Simulation summary

* trigonal In2Cu3 (P-3m1): r2SCAN+rVV10 V/N 16 Å^3/atom
* tetragonal ordered In0.5Ga0.5P (P-4m2), V_P[0] center (site 4 of 4), 32-atom cell: LDA (remark: doubtful: the cell, or its vacuum, may be too small for this result) calculated largest energy gap near the Fermi level 0.215 eV, calculated energy gap between occupied and unoccupied states 0.000 eV [observed: undoped In0.5Ga0.5P (alloy, F-43m): band gap = 1.98 eV]
* monoclinic AlZnMg6 (C2/m), Li_Zn center, 1 in 4: r2SCAN substitution energy -0.1 eV
* SnSi2Ge3 (Cmc21), (010) surface, 10.5 Å film, hydrogen-capped: LDA CBM depth below vacuum 3.6 eV
* FeNb2O6 (C2/m), (001) surface, 6.0 Å film: PET-OMat-S (machine-learned potential) surface energy per unit area 0.7 J m-2
* PdPtMg3, film with its surfaces parallel to the (001) planes, about 9 Å thick ({110} on the underlying tetragonal axes), with Ag for the outermost Mg: r2SCAN DOS within ~0.2 eV of EF 0.314 states/eV per atom
* K2MgGeSe4 (I-42m), (100) surface, 11.9 Å film: MACE-MPA-0 (machine-learned potential) surface energy per unit area 0.2 J m-2
* trigonal CdMgSSe (P3m1), (11-20)-oriented surface, 10.4 Å film: r2SCAN+rVV10 IP 6.4 eV
* Sc6ZrS8 (Fm-3m), neutral N interstitial, 30-atom cell: LDA DOS within ~0.4 eV of EF 0.440 states/eV per atom
* monoclinic IrBaO3 (C2/c), La_Ba center (10-fold site), 1 in 6: vdW-DF2 DOS within ~0.4 eV of EF 0.585 states/eV per atom
* AgAuAl2O4 (P-6m2), (11-20) surface, 7.2 Å film: HSE12s calculated band-gap energy 1.6 eV
* monoclinic ZrIn2F6 (C2/m): LDA (remark: doubtful: it includes the strain energy of another functional's geometry) formation energy from the elements -2.9 eV/atom
* YZrBi (P4/nmm), (100) surface, 6.5 Å film: r2SCAN average nearest-neighbour interatomic distance 3.129 Å, distance between the top and bottom atomic planes of the slab 4.609 Å, minimum nearest-neighbour distance 3.027 Å
* Zr8C3N4 (C2/m): r2SCAN+SOC DOS within ~0.4 eV of EF 0.250 states/eV per atom
* orthorhombic Pt3FeV2 (Cmmm), (0 1 0)-oriented surface, 22.6 Å film: PBEsol (remark: not the ground state; doubtful) calculated band-gap energy 0.0 eV
* rhombohedral InAgSe2 (R-3m), Mg_Ag center, 1 in 7: r2SCAN substitution energy -2.4 eV